Computed values

amorphous InGaZnO₄ with a low mass density of 4.75 g cm⁻³, H atom (neighbours In at 1.75 Å (which has 4 O); nearest O at 2.77 and 2.84 Å) at interstitial H (charge -1; as H on metal; nearest metals In at 1.7 Å, Ga at 2.8 Å, Ga at 3.5 Å and Zn at 3.7 Å) by HSE06 on r²SCAN geometries (remark: such values missed their lab check, which had only other elements; a learned potential made the glass; usually not the lowest form at this charge) => ²H C_Q 0.055 MHz, asymmetry η_Q of the quadrupole coupling tensor 0.06